Simulation summary

Task: estimate the r²SCAN result for Mg8PtAg2 (C2/m).
Answer: Im ε_inter at ħω = 0.5 eV 121, Im ε_inter at ħω = 0.75 eV 53, Im ε_inter at ħω = 1 eV 29, Im ε_inter at ħω = 1.25 eV 19, Im ε_inter at ħω = 1.5 eV 16 and Im ε_inter at ħω = 2 eV 20

Q: What does r²SCAN give for Ag5Zn2Sn (I4/mmm)?
A: The Im ε_inter at ħω = 0.5 eV is 84, the Im ε_inter at ħω = 0.75 eV is 48, the Im ε_inter at ħω = 1 eV is 38, the Im ε_inter at ħω = 1.25 eV is 35, the Im ε_inter at ħω = 1.5 eV is 20 and the Im ε_inter at ħω = 2 eV is 9.2.

Task: estimate the r²SCAN result for Y4TiRh5 (P4/mmm).
Answer: Im ε_inter at ħω = 3 eV 13 and Im ε_inter at ħω = 5 eV 9.3

Task: estimate the r²SCAN result for Sc2HfGa6 (P6/mmm).
Answer: Im ε_inter at ħω = 3 eV 21 and Im ε_inter at ħω = 5 eV 12

Task: estimate the r²SCAN result for Y3RhIr2ZnIn2 (Amm2).
Answer: Im ε_inter at ħω = 3 eV 14 and Im ε_inter at ħω = 5 eV 8.0

Q: What does r²SCAN give for Mn3RhN antiperovskite?
A: The Im ε_inter at ħω = 3 eV is 17 and the Im ε_inter at ħω = 5 eV is 6.8.

Q: What does r²SCAN give for LaZn2 (Fd-3m)?
A: The Im ε_inter at ħω = 3 eV is 8.7 and the Im ε_inter at ħω = 5 eV is 7.5.

Task: estimate the r²SCAN result for HoWC2 (Pnma).
Answer: Im ε_inter at ħω = 3 eV 14 and Im ε_inter at ħω = 5 eV 8.7

Q: What does r²SCAN give for Ni2ZnSn (Fm-3m)?
A: The Im ε_inter at ħω = 0.5 eV is 1.2, the Im ε_inter at ħω = 0.75 eV is 0.63, the Im ε_inter at ħω = 1 eV is 1.6, the Im ε_inter at ħω = 1.25 eV is 3.7, the Im ε_inter at ħω = 1.5 eV is 5.7 and the Im ε_inter at ħω = 2 eV is 8.6.

Q: What does r²SCAN give for Y6Ru2Al (Immm)?
A: The Im ε_inter at ħω = 0.5 eV is 63, the Im ε_inter at ħω = 0.75 eV is 38, the Im ε_inter at ħω = 1 eV is 35, the Im ε_inter at ħω = 1.25 eV is 33, the Im ε_inter at ħω = 1.5 eV is 28 and the Im ε_inter at ħω = 2 eV is 21.

Task: estimate the r²SCAN result for La3YNi4 (Pmm2).
Answer: Im ε_inter at ħω = 0.5 eV 65, Im ε_inter at ħω = 0.75 eV 34, Im ε_inter at ħω = 1 eV 27, Im ε_inter at ħω = 1.25 eV 27, Im ε_inter at ħω = 1.5 eV 24 and Im ε_inter at ħω = 2 eV 21

Q: What does r²SCAN give for ordered Ba0.5Sr0.5Si (Amm2)?
A: The Im ε_inter at ħω = 0.5 eV is 13, the Im ε_inter at ħω = 0.75 eV is 10, the Im ε_inter at ħω = 1 eV is 14, the Im ε_inter at ħω = 1.25 eV is 9.9, the Im ε_inter at ħω = 1.5 eV is 6.5 and the Im ε_inter at ħω = 2 eV is 12.